DFT results

When the recoil ejection of TiF from the surface of initially bare TiN(100), then modified (N replaced by 3 F: 5.6 per nm²) (kick along the outward normal to the group TiF as a whole, which has 1 Ti-N and 3 Ti-F bonds to the surface and whose Ti lies 0.74 Å below the highest atom, 0.71 nm² cell at 0 K) is calculated with r2SCAN, the Ti–N internuclear separation for the bond holding it to the surface before the recoil is applied is 1.93 Å, the mean Ti–F anchoring bond length, pre-kick is 1.98 Å, the intra-group Ti-F bond length in the unkicked structure is 1.79 Å, the Σq_Bader of the group before the kick is 1.44 e, the pre-kick Bader charge of the kicked Ti is 2.07 e and the pre-recoil average Bader net charge of the fluorine atoms bonded to it is -0.71 e.